Computed values

Q: What does DFT (LDA) give for LaNi2Ga (space group P63/mmc, hexagonal) (remark: doubtful: it includes the strain energy of another functional's geometry)?
A: The energy of formation is -0.5 eV per atom.

Task: estimate the r2SCAN+rVV10 result for Ti3PdNi2 (space group P4/mmm, tetragonal).
Answer: energy of formation -0.4 eV per atom

Q: What does SevenNet-0 (machine-learned potential) give for AuInBi (space group P63mc, hexagonal) (remark: doubtful: it relaxed to a cell whose proportions differ from the given one's by over 8%)?
A: The energy of formation is -0.1 eV per atom.

Task: estimate the DFT (LDA) result for Ca3PdAl3Ge2 (space group P-62m).
Answer: energy of formation -0.7 eV per atom

Task: estimate the SCAN result for Sr2CaP4 (space group Fdd2, orthorhombic) (remark: doubtful: it includes the strain energy of another functional's geometry).
Answer: energy of formation -1.1 eV per atom

Q: What does DFT-HSE06 give for SrIr2Si2 (space group P4/nmm, tetragonal) (remark: doubtful: it includes the strain energy of another functional's geometry)?
A: The energy of formation is -0.9 eV per atom.

Task: estimate the DFT-HSE06 result for Mg4Au3In (space group R-3m, rhombohedral).
Answer: energy of formation -0.5 eV per atom

Task: estimate the r2SCAN+D3(BJ) result for an ultrathin sheet of ordered GaSe0.5S0.5 (space group R3m, rhombohedral) (1-layer-thick film).
Answer: energy of formation -0.7 eV per atom